First-principles data

LAK with a full core hole on r²SCAN geometries run on amorphous InGaZnO4, O atom (neighbours Zn at 2.00 Å (which has 4 O), In at 2.15 Å (6 O), In at 2.16 Å (6 O), In at 2.20 Å (6 O)), defect-free, quenched sample 2, 1 eV broadening, energy scale calibrated to ZnO's measured peak (remark: not checked against measurements; a learned potential made the glass) finished: peak cross-section of the O K-edge absorption (1st of 3 peaks) = 0.93 Mb, peak cross-section of the O K-edge absorption (2nd of 3 peaks) = 0.78 Mb, peak cross-section of the O K-edge absorption (3rd of 3 peaks) = 0.77 Mb
LAK with a full core hole on r²SCAN geometries run on amorphous oxide with a metal composition of In:Ga:Zn = 1:3:2, O atom (neighbours Ga at 1.95 Å (which has 5 O), Zn at 1.96 Å (4 O), Zn at 2.00 Å (4 O), In at 2.20 Å (5 O)), non-defective cell, melt-quench realization 3, spectrum broadened by 1 eV, photon energies calibrated using the experimental ZnO peak (remark: not checked against measurements; a learned potential made the glass) finished: peak cross-section of the O K-edge absorption (1st of 3 peaks) = 1.13 Mb, peak cross-section of the O K-edge absorption (2nd of 3 peaks) = 0.85 Mb, peak cross-section of the O K-edge absorption (3rd of 3 peaks) = 0.73 Mb
LAK with a full core hole on r²SCAN geometries run on amorphous oxide with a metal composition of In:Ga:Zn = 1:3:6, O atom (of a hydroxyl; neighbours Zn at 1.97 Å (which has 4 O), In at 2.14 Å (5 O); H at 0.970 Å; 0.97 Å from the defect) at interstitial H (charge +1; as a hydroxyl; nearest metals Zn at 2.5 Å, Zn at 2.5 Å, In at 2.7 Å, Ga at 2.9 Å and Zn at 3.0 Å), smeared by 1 eV, energy axis anchored to the peak position measured for ZnO (remark: not checked against measurements; a learned potential made the glass; the structure isn't a minimum in HSE06) finished: peak cross-section of the O K-edge absorption (1st of 2 peaks) = 1.24 Mb, peak cross-section of the O K-edge absorption (2nd of 2 peaks) = 0.82 Mb
r²SCAN with half a core hole run on amorphous oxide with a metal composition of In:Ga:Zn = 2:2:1, O atom (neighbours Ga at 1.92 Å (which has 5 O), Zn at 2.03 Å (5 O), In at 2.14 Å (6 O), In at 2.28 Å (6 O)), non-defective cell, melt-quench realization 1, spectrum broadened by 1 eV, photon energies calibrated using the experimental ZnO peak (remark: not checked against measurements; a learned potential made the glass) finished: peak cross-section of the O K-edge absorption (1st of 3 peaks) = 0.86 Mb, peak cross-section of the O K-edge absorption (2nd of 3 peaks) = 0.68 Mb, peak cross-section of the O K-edge absorption (3rd of 3 peaks) = 1.03 Mb